Formula  Space group  Method  Calculated band-gap energy [eV]
orthorhombic yttrium indium selenide (Y3InSe6)  Cmc21, no. 36  DD-r2SCANH with spin-orbit coupling  2.57
orthorhombic barium calcium silicide (BaCaSi)  Pnma, no. 62  HSE06  0.57